Calculations on N in place of O close to the boundary between an amorphous Al2O3 film and the underlying bixbyite-structure In2O3(001) (located in bixbyite-type In2O3 at a distance of 7.2 Å from interface 1) with TASK (remark: one site in one model; a metastable level in HSE06; the defect moves or rebonds away from this site; includes a wider rearrangement of the stack; an unsure charge correction; the same calculation in HSE06 missed its lab check) yield a transition level above valence band of bixbyite In2O3 (+4/+3) of 0.49 eV.